We ran hybrid DFT (HSE06) on Ga3Zn3Hf (R-3m) (remark: doubtful: it includes the strain energy of another functional's geometry) and found that its heat of formation is -0.2 eV atom⁻¹.
We ran hybrid DFT (HSE06) on HInSe2 (R3m) and found that its heat of formation is -0.4 eV atom⁻¹.